Calculated properties

| Crystal | System | Theory | ∫(ρ↑ − ρ↓) dV over the atom's Voronoi cell [electrons] |
|---|---|---|---|
| c-silicon | B_Si–Mn_i complex, charge +1, spin 5/2, about C3v symmetry, nucleus: Si with 4 Si at 2.35 to 2.36 Å, 4.84 Å from the atom with the most spin, mean of 3 alike | r²SCAN on HSE06 geometries | 0.027 |